According to TASK, a single O vacancy near where noncrystalline Al₂O₃ meets the (112̄0) face of ZnO (1.3 Å from interface 2 in a-Al₂O₃, coordinated by 2 Al and 1 Zn) (remark: one site in one model; one charge is only metastable; a lower structure may be missing; the same calculation in HSE06 missed its lab check) has a defect transition level (+2/0) above E_V of ZnO of 2.97 eV.